Calculated properties

formula, symmetry, system, method, density of electronic states g(E) within roughly 0.4 eV on either side of the Fermi level [states/eV per atom]
hexagonal HfPdSn, P6_3mc, "Mo at the Hf position, 1 in 12", r²SCAN+SOC, 0.297